First-principles data

Compound  Symmetry  Case  Method  Result  observed
alpha-molybdenum(IV) telluride  -  -  PBEsol on HSE06 bands + SOC  mean mobility of electrons over crystal directions at 300 K 160.6 cm²/Vs; in-plane (basal) electron mobility at 300 K 154.4 cm²/Vs; electron mobility (∥ c, 300 K) 172.9 cm²/Vs; μn (∥ stress, 300 K) 154.4 cm²/Vs; mean transverse electron mobility (⊥ to the loading axis, 300 K) 163.7 cm²/Vs; μp at 300 K (isotropic average) 107.2 cm²/Vs  -
ordered Sc0.25Al0.75N  P3m1  (0001) biaxial strain, ε = -2%  PBEsol on HSE06 bands + SOC  mean mobility of electrons over crystal directions at 300 K 36.39 cm²/Vs; electron mobility (strain-plane average, 300 K) 54.43 cm²/Vs; 300 K electron mobility, perpendicular to the plane of strain 0.306 cm²/Vs; μp at 300 K (isotropic average) 60.68 cm²/Vs; mean mobility of holes parallel to the strained plane at 300 K 55.80 cm²/Vs; μh (300 K, perpendicular to the strained plane) 70.44 cm²/Vs  -
Al1 N4 Sc1 Y2  R3m  -  PBEsol on HSE06 bands + SOC  mean mobility of electrons over crystal directions at 300 K 505.6 cm²/Vs; in-plane (basal) electron mobility at 300 K 521.2 cm²/Vs; electron mobility (∥ c, 300 K) 474.2 cm²/Vs; μp at 300 K (isotropic average) 280.9 cm²/Vs; hole mobility in the ab plane at 300 K 204.0 cm²/Vs; μh (∥ c, 300 K) 434.9 cm²/Vs  -
antiperovskite Li3SeH  -  -  PBEsol on HSE06 bands + SOC  mean mobility of electrons over crystal directions at 300 K 96.29 cm²/Vs; μp at 300 K (isotropic average) 56.46 cm²/Vs  -
ordered Sc0.75In0.25N  P4/mmm  uniaxially strained by +1.5% along [001]  PBEsol on HSE06 bands + SOC  mean mobility of electrons over crystal directions at 300 K 366.4 cm²/Vs; mean transverse electron mobility (⊥ to the loading axis, 300 K) 549.5 cm²/Vs; μp at 300 K (isotropic average) 159.9 cm²/Vs; μp (⊥ stress, avg., 300 K) 232.2 cm²/Vs  -
Hf1 O4 Sn1  Cmmm  (100) biaxial strain, ε = -2.25%  PBEsol on HSE06 bands + SOC  mean mobility of electrons over crystal directions at 300 K 159.7 cm²/Vs; electron mobility (strain-plane average, 300 K) 161.4 cm²/Vs; 300 K electron mobility, perpendicular to the plane of strain 156.2 cm²/Vs  -
Ba1 Mg2 Sb2  P-3m1  -  PBEsol on HSE06 bands + SOC  mean mobility of electrons over crystal directions at 300 K 95.84 cm²/Vs; in-plane (basal) electron mobility at 300 K 126.2 cm²/Vs; electron mobility (∥ c, 300 K) 35.09 cm²/Vs; μp at 300 K (isotropic average) 147.2 cm²/Vs; hole mobility in the ab plane at 300 K 167.2 cm²/Vs; μh (∥ c, 300 K) 107.0 cm²/Vs  -
ordered Ga0.25Al0.75N  Amm2  uniaxially strained by +2% along [100]  PBEsol on HSE06 bands + SOC  mean mobility of electrons over crystal directions at 300 K 573.8 cm²/Vs; μn (∥ stress, 300 K) 685.3 cm²/Vs; mean transverse electron mobility (⊥ to the loading axis, 300 K) 518.1 cm²/Vs; μp at 300 K (isotropic average) 35.50 cm²/Vs; longitudinal hole mobility μh (along the stress, T = 300 K) 25.41 cm²/Vs; μp (⊥ stress, avg., 300 K) 40.55 cm²/Vs  Ga0.25Al0.75N (alloy, P63mc): electron mobility = 21.1 cm²/(V s) (film, 9.5e+18 carriers per cm³, n-type, Si-doped)